First-principles data

Calculations on a two-dimensional crystal of 1T-SnSSe (2 layers) with PBE0@PBE yield a calculated E<sub>g</sub>^dir of 2.578 eV.